First-principles data

Task: estimate the r²SCAN result for Ge substituting for Ni in amorphous Ni60Nb40 (mean over sites) (remark: this method missed its lab check; a learned potential made the glass; only 2 sites gave a value; sites were chosen for an easy hop of the host's atom).
Answer: activation energy of the vacancy hop relative to that of Ni itself (difference in barriers minus vacancy binding) -0.35 eV

Q: What does r²SCAN give for V at an Ni site in a-Ni50Zr50 (mean over sites) (remark: this method missed its lab check; a learned potential made the glass; only 1 site gave a value; sites were chosen for an easy hop of the host's atom)?
A: The activation energy of the vacancy hop relative to that of Ni itself (difference in barriers minus vacancy binding) is -0.06 eV.

Task: estimate the RPBE on r2SCAN geometries result for Si substituting for Ni in amorphous Ni60Nb40 (mean over sites) (remark: the same calculation in r2SCAN missed its lab check; a learned potential made the glass; only 2 sites gave a value; sites were chosen for an easy hop of the host's atom).
Answer: activation energy of the vacancy hop relative to that of Ni itself (difference in barriers minus vacancy binding) -0.08 eV